With rev-vdW-DF2, we obtain for the reaction AlBrI* → AlI* + Br* on Al-terminated D023-ZrAl3(110) (remark: this method missed its lab check) a transition-state energy relative to the adsorbed reactant of 0.27 eV.

With optB88-vdW on rev-vdW-DF2 geometries, we obtain for an ordered monolayer of the carboxylic acid C19H38O2 (R-COOH → RCOO* + H*, R = octadecyl, H* on a surface anion) on clean (10-10) facet of AlN (areal density 3.24 nm⁻², 1-molecule supercell) (remark: not checked against measurements) an average reaction energy per adsorbate (uncoated surface and gas as reference, negative = favourable) of -6.63 eV.

With GGA-PBEsol, we obtain for the Mg atom occupying one Al site at a Σ11 (113)/[1-10] symmetric tilt grain boundary in Cu3Au-type Al3Sc (solute coverage of one atom per 1.11 nm²) (remark: not checked against measurements) a solute segregation energy to the energetically preferred site from a substitutional site in bulk Al3Sc (negative if bound) of -0.14 eV.

With HSE06 (partly with r2SCAN force constants) + T-matrix and Boltzmann transport, we obtain for Mn_{Zn} in indium gallium zinc oxide (ZnInGaO4) (R3m, No. 160) (ordered cell, q = +1, 4 unpaired spins, no phonon-electron scattering, isotropic average) (remark: the same calculation in r2SCAN missed its lab check on dopants that give free carriers; the defect's scattering is probably a little low; leaves out scattering by the defect's spin or reorientation; the real, disordered material conducts heat much less well) a critical defect concentration for a 10% drop in κL at 300 K of 1.1e+20 cm⁻³.